Computed values

r2SCAN predicts that CsB5O8 (Pnma) has a hull distance of 6 meV per atom, a crystal binding energy relative to isolated atoms of 6.47 eV/atom and a volumetric mass density of 3.27 g/cm³.